Computed values

Formula	Case	Theory	Remark	Energy of the transition state relative to the neutral dangling bond alone, H2 in the gas and a hole at the valence edge of In0.5Ga0.5As [eV]
dangling bond on an As atom back-bonded to one As, one Ga and one In, near the interface between Al2O3 and In0.5Ga0.5As(001) terminated by As	1.4 Å into the In0.5Ga0.5As from interface 2, the lower As-terminated (001) face of In0.5Ga0.5As against Al2O3, total charge +1, reaction: As-H + H on an anion → bare As + H2	HISS	one path at one site in one model; the bonds that change differ from those named; more than one step, with one saddle converged; not checked against measurements	0.87